DFT-HSE06 predicts that the RbZnInAs2(100) surface (#12) (6.7 Å film) has a calculated band gap of 0.91 eV.
DFT-r2SCAN predicts that a Re-on-Mo substitution (Re_Mo) (next to 2 Mo, 8 Pt and 2 W) in ordered W0.5Mo0.5Pt (#6) (1 in 8) has a density of states within about 0.4 eV of the Fermi level of 0.725 states/eV per atom.